| Crystal | Symmetry | System | Theory | Result |
|---|---|---|---|---|
| IrCo4 | I4/m | (101) surface, 8.9 Å film | r²SCAN | surface energy 2.43 J/m² |
| scheelite lanthanum orthoniobate | - | Ga_Nb, 1 in every 8 substituted | DD-r²SCANH | net spin moment of the cell 2 μB; largest spin moment on one atom 0.432 μB |